Simulation summary

Within PBEsol, the gold indium tin antimonide Au₄In₂SnSb (I4/mmm) (remark: doubtful) is found to have an electronic density of states near the Fermi level (within about 0.2 eV) of 0.323 states/eV per atom.

In3Sn (I4/mmm) was studied in HISS, where its electronic density of states near the Fermi level (within about 0.2 eV) equals 0.382 states/eV per atom and its Fermi velocity averaged over the Fermi surface equals 15.36 10⁵ m/s.

The (010) facet of Fe₄Co₄PtNi intermetallic (Amm2) (5.4 Å film) was studied in HSE06, where its electronic density of states near the Fermi level (within about 0.2 eV) equals 0.238 states/eV per atom, its spin polarisation in the vicinity of the Fermi level equals -18.80 % and its maximum site-projected spin moment equals 3.436 μB.

GaSn2Sb (I-42d) was studied in vdW-DF-cx, where its electronic density of states near the Fermi level (within about 0.2 eV) equals 0.054 states/eV per atom.